Simulation summary

With HSE06 + one-dimensional multiphonon theory, we obtain for Mn on the Si site (MnSi) in 4H-SiC (at a cubic (k) Si lattice site, total spin moment 3 μB in the 0 charge state and 4 μB in the -1 charge state) (remark: from an extrapolated curve; other routes probably dominate; such values missed their lab check badly, and real capture can be far faster) a direct nonradiative multiphonon electron capture cross section at T = 300 K, initial charge state 0 of 4e-21 cm², a direct nonradiative multiphonon electron capture cross section at T = 150 K, initial charge state 0 of 3.2e-21 cm², a direct nonradiative multiphonon electron capture cross section at T = 450 K, initial charge state 0 of 8.8e-21 cm², an electron trapping coefficient at 300 K via direct multiphonon emission, trap charge state 0 prior to capture of 8e-14 cm³/s, an activation energy of the electron capture cross-section near 300 K, charge state 0 of 0.03 eV and a hole capture cross-section σp at 300 K via direct multiphonon emission, defect charge q = -1 before capture of 3.7e-19 cm². With CCSD(T)//ωB97X-D3(BJ), we obtain for the reaction SiH2(OH)(g) + e⁻ → SiH(OH)⁺(g) + H⁻(g) + e⁻ (remark: not checked against measurements) a thermochemical threshold at 0 K of 10.39 eV. With DFT-r2SCAN, we obtain for a Ga atom (neighbours O at 1.85, 1.86 and 1.87 Å; nearest metal Zn at 2.56 Å; 2.63 Å from the defect) with the most spin in its sphere at an O vacancy holding one H (charge 0; as H on metal; the missing O was bonded to 1 Ga and 2 Zn; nearest metals Zn at 1.4 Å, Zn at 2.0 Å, Ga at 2.6 Å, Ga at 3.2 Å and Zn at 3.5 Å) in amorphous Ga-Zn oxide (Ga:Zn = 1:2) (remark: a learned potential made the glass; this form is never the stable one in HSE06) a s-like net spin within the atom's PAW radius of 0.072 electrons, an α minus β p-electron population in the atom's PAW sphere of 0.091 electrons and a local d spin magnetization in the PAW sphere of 0.016 electrons. With r2SCAN+rVV10, we obtain for the reaction Mo(cht)(CO)3 → C10H7MoO3* + H* (by C-H scission; Mo(cht)(CO)3 = tricarbonyl(cycloheptatriene)molybdenum) on Cu2O(100) with bridging OH at an areal density of 5.6/nm², standing in for copper's native oxide (1.43 nm² supercell) (remark: not checked against measurements) an E(adsorbed products) − E(separated reactants) of 0.27 eV. Calculations on the reaction Hf(NMe2)4 → Hf(NMe2)3* + NMe2* (Hf(NMe2)4 = tetrakis(dimethylamido)hafnium) at a full inhibitor layer of acetylacetone (enol) (bound by Hacac → C5H7O2* + ½ H2; 2.7 per nm²), less one molecule per cell, on bare copper(111) (1.48 nm² supercell) with r2SCAN+rVV10 (remark: the inhibitors move aside, over an unknown barrier) yield a reacting Hf–N bond distance at the saddle point of 3.23 Å, a reacting Hf–Cu bond distance at the saddle point of 2.74 Å and a reacting N–Cu bond distance at the saddle point of 1.99 Å. With PBE0-D3(BJ)//ωB97X-D3(BJ), we obtain for the gas-phase electron-impact dissociative ionization e + CuH2 → CuH⁺ + H + 2e (remark: not checked against measurements) a thermochemical threshold at 0 K of 10.69 eV. Calculations on an In atom (with a share of the trapped electrons; neighbours O at 2.15, 2.23, 2.31, 2.48, 2.56 and 2.58 Å; nearest metal In at 2.87 Å; 3.04 Å from the defect) at interstitial H (charge -1; as a hydroxyl; nearest metals In at 2.7 Å, In at 2.7 Å, Ga at 2.9 Å, In at 3.0 Å and In at 3.0 Å) in amorphous In-Ga oxide (In:Ga = 1:1) with DFT-r2SCAN (remark: a learned potential made the glass; metals trap two of the electrons, and in HSE06 such forms are almost never as stable as charge +1) yield a change in atomic-sphere s occupancy Δns (same atom, with the defect minus without) of 0.14. Calculations on the aqueous half-reaction [Co(C4H4O6)(H2O)4]⁺ + e⁻ ⇌ [Co(C4H4O6)(H2O)3] + H2O (ligand, in any protonation state: L-tartrate) with r2SCAN-D4/SMD//B3LYP-D4 with 12 explicit outer waters (remark: the method's mean absolute error on like measurements is 0.30 V) yield a standard electrode potential vs SHE of 0.73 V.